At the r²SCANh level, Cd2InAsTe (R3m) shows an average volume per atom of 29.9 Å^3/atom.
According to r²SCAN, LuAgSe2 (R-3m) has an average volume per atom of 23.4 Å^3/atom.
At the HSE06 level, In2Zr(BO3)2 (R-3) shows a ΔEf of -2.32 eV atom⁻¹.
According to r²SCAN, Sc2PBr2 (P-3m1) has a ρ(300 K) of 27.8 micro-ohm cm.
According to rev-vdW-DF2, LiBiOI2 (P4/nmm) has a ΔEf of -1.12 eV atom⁻¹.
At the r²SCAN+D4 level, NbCO4 (Cmmm) shows a density of 3.07 g/cm^3 and an energy relative to the most stable decomposition products of 77 meV per atom.
According to r²SCAN+rVV10, CsBiSe2 (P2_1/c) has a net magnetization of 0.00 Bohr magnetons per atom.
At the r²SCAN level, Sc2HfZr4Ir3 (P4/mbm) shows an average volume per atom of 21.0 Å^3/atom.
At the PBEsol level, BaMg2NiH8 (P-3m1) shows a density of 3.51 g/cm^3 and a DOS at the Fermi level of 0.11 per eV per atom.
At the r²SCAN level, TlInO2 (R-3m) shows an ε_elec from r2SCAN of 7.50.
At the r²SCAN level, Rb2HfI6 (P4/mnc) shows an ε_elec from r2SCAN of 4.02.
According to r²SCAN, Lu2Mg3Pd5 (R-3m) has a hyperbolic bandwidth of 0.00 eV, a CIELAB chroma C*ab of 10, a color coordinate L* of 80, a CIELAB red–green component of 0.00, a CIE b* of 10 and a lowest plasma energy ħω_p over all polarisations of 6.06 eV.